Calculated properties

When MgPd<sub>3</sub>Sn<sub>3</sub> (space group R-3) is calculated with r2SCAN, the resistivity times mean free path along worst axis is 21.9 ×10⁻¹⁶ Ω m². When C<sub>16</sub>H<sub>12</sub>N<sub>2</sub>NiO<sub>5</sub> (space group P-1) is calculated with r2SCAN+rVV10, the bulk over shear modulus is 2.23, the longitudinal sound speed is 3.61 km/s, the transverse sound speed is 1.91 km/s, the mean sound speed is 2.14 km/s, the Debye temperature is 295 K and the minimum lattice thermal conductivity is 0.89 W/(m K). We ran r2SCAN on HfRhGe<sub>2</sub> (space group Pbam) and found that its mean Bader charge (Hf) is 1.55 e, its mean Bader charge (Rh) is -0.75 e and its mean Bader charge (Ge) is -0.40 e. When Mg<sub>3</sub>Ni<sub>3</sub>PtO<sub>8</sub> (space group R-3m) is calculated with r2SCAN+U, the mean Bader basin volume (Mg) is 4.5 Å³, the mean Bader basin volume (Ni) is 8.8 Å³, the mean Bader basin volume (Pt) is 11.7 Å³ and the mean Bader basin volume (O) is 12.3 Å³. When CaIn<sub>15</sub>Sn<sub>4</sub> (space group P4/mmm) is calculated with r2SCAN, the interband ε2 (3 eV) is 6.2 and the interband ε2 (5 eV) is 1.5. When Ti<sub>3</sub>Ni<sub>4</sub>Ge<sub>2</sub>Si<sub>2</sub> (space group Immm) is calculated with r2SCAN, the reflectance (450 nm) is 46 %, the reflectance (550 nm) is 53 %, the reflectance (633 nm) is 56 % and the reflectance (650 nm) is 56 %. Experiment gives BaY2Se4 (CaFe2O4 type, Pnma) a density of 5.17 g/cm³ (X-ray). When BaY<sub>2</sub>Se<sub>4</sub> (space group Cmcm) is calculated with r2SCAN+rVV10, the shear modulus is 29.0 GPa, the Young's modulus is 74.4 GPa, the Poisson ratio is 0.28, the density is 5.20 g/cm³, the hydrostatic bulk modulus is 56.7 GPa and the universal anisotropy index is 0.42. When Mg<sub>6</sub>PtAu<sub>12</sub> (space group R-3) is calculated with r2SCAN, the plasma frequency is 4.92 eV, the rms Fermi velocity is 7.84 ×10⁵ m/s, the resistivity times mean free path is 16.7 ×10⁻¹⁶ Ω m², the lowest plasma frequency is 4.55 eV, the highest plasma frequency is 5.59 eV and the resistivity times mean free path along best axis is 13.0 ×10⁻¹⁶ Ω m².